Calculated properties

When ScFe (space group I4/mcm) is calculated with DFT (PBEsol), the shear elastic modulus is 38 GPa and the modulus of elasticity is 103 GPa.
When Co3Ni4Pd (space group R-3m) is calculated with r2SCAN meta-GGA, the shear elastic modulus is 98 GPa and the modulus of elasticity is 253 GPa.
When AcMn2Si2 (space group I4/mmm) is calculated with r2SCAN meta-GGA, the shear elastic modulus is 64 GPa and the modulus of elasticity is 151 GPa.
When NaTlMgTiNbTe5 (space group Pm) is calculated with r2SCAN meta-GGA, the shear elastic modulus is 24 GPa and the modulus of elasticity is 61 GPa.
When Nb2V3Ge (space group R-3m) is calculated with DFT (PBEsol), the shear elastic modulus is 82 GPa and the modulus of elasticity is 215 GPa.
When Ti3Ta3N5 (space group C2/m) is calculated with r2SCAN meta-GGA, the shear elastic modulus is 165.2 GPa and the modulus of elasticity is 419 GPa.
We ran r2SCAN+U on FeTi2O6 (space group P42/mnm) and found that its shear elastic modulus is 89 GPa and its modulus of elasticity is 231 GPa.
When CdSn3As2 (space group P3m1) is calculated with r2SCAN+rVV10, the shear elastic modulus is 18 GPa and the modulus of elasticity is 48 GPa.
We ran r2SCAN meta-GGA on MgMoN2 (space group P-6m2) and found that its shear elastic modulus is 117 GPa and its modulus of elasticity is 305 GPa.
We ran r2SCAN meta-GGA on Bi2SnO6 (space group P-31c) and found that its shear elastic modulus is 59 GPa and its modulus of elasticity is 153 GPa.
We ran r2SCAN meta-GGA on orthorhombic Ca3AsN and found that its shear elastic modulus is 50 GPa and its modulus of elasticity is 119 GPa.
When TbFe2Ge2 (space group I4/mmm) is calculated with r2SCAN meta-GGA, the shear elastic modulus is 58 GPa and the modulus of elasticity is 149 GPa.
We ran r2SCAN meta-GGA on TaNb5WBi (space group Pmm2) and found that its shear elastic modulus is 80 GPa and its modulus of elasticity is 211 GPa.
We ran r2SCAN meta-GGA on Hf3CdB4 (space group P-6m2) and found that its shear elastic modulus is 115.7 GPa and its modulus of elasticity is 283 GPa.
In experiments on LiTaO3 (R3c), the shear modulus is 92.02 GPa (trigonal, 298 K, Hill average of single-crystal elastic constants) and the Young's modulus is 200 GPa (approximate value). When LiNbO3-type lithium tantalate is calculated with r2SCAN meta-GGA, the shear elastic modulus is 93 GPa and the modulus of elasticity is 226 GPa.
When Co3S4 (space group Fd-3m) is calculated with r2SCAN meta-GGA, the shear elastic modulus is 65 GPa and the modulus of elasticity is 162 GPa.
Measurements on NbC (Fm-3m) find a shear modulus of 182 GPa and a Young's modulus of 580 GPa. We ran r2SCAN meta-GGA on rocksalt niobium monocarbide and found that its shear elastic modulus is 215 GPa and its modulus of elasticity is 524 GPa.
We ran r2SCAN meta-GGA on silicon pyrophosphate (space group C2) and found that its shear elastic modulus is 109 GPa and its modulus of elasticity is 270 GPa.
We ran r2SCAN meta-GGA on LiFe6Ge4 (space group R-3m) and found that its shear elastic modulus is 68 GPa and its modulus of elasticity is 172 GPa.
When Au2GeSiP2 (space group P1) is calculated with r2SCAN+rVV10, the shear elastic modulus is 52 GPa and the modulus of elasticity is 133 GPa.
We ran r2SCAN+rVV10 on In8P6S3 (space group Imm2) and found that its shear elastic modulus is 26 GPa and its modulus of elasticity is 66 GPa.
We ran r2SCAN meta-GGA on KSr5Ti4V2N12 (space group P4mm) and found that its shear elastic modulus is 56 GPa and its modulus of elasticity is 146 GPa.
When SmMo2Fe10 (space group Immm) is calculated with r2SCAN meta-GGA, the shear elastic modulus is 73 GPa and the modulus of elasticity is 189 GPa.
We ran r2SCAN+U on chromium orthovanadate (space group Cc) and found that its shear elastic modulus is 79 GPa and its modulus of elasticity is 201 GPa.
We ran DFT (PBEsol) on FeTh2N4 (space group I4/mmm) and found that its shear elastic modulus is 124 GPa and its modulus of elasticity is 316 GPa.
We ran r2SCAN+U on MnFe6In4TiO18 (space group P21212) and found that its shear elastic modulus is 72 GPa and its modulus of elasticity is 191 GPa.
When CuFeO(OH)2F (space group P1) is calculated with r2SCAN+U+rVV10, the shear elastic modulus is 60 GPa and the modulus of elasticity is 156 GPa.
We ran r2SCAN meta-GGA on VNiB (space group Cmcm) and found that its shear elastic modulus is 163 GPa and its modulus of elasticity is 405 GPa.
When cubic cesium germanium triiodide is calculated with r2SCAN meta-GGA, the shear elastic modulus is 13 GPa and the modulus of elasticity is 32 GPa.
We ran r2SCAN meta-GGA on FePd6Au (space group P4/mmm) and found that its shear elastic modulus is 58 GPa and its modulus of elasticity is 158 GPa.
We ran r2SCAN+rVV10 on alphaII-vanadium oxyphosphate and found that its shear elastic modulus is 52 GPa and its modulus of elasticity is 119 GPa.
We ran r2SCAN+rVV10 on NiCO3·5H2O (space group P1) and found that its shear elastic modulus is 16 GPa and its modulus of elasticity is 42 GPa.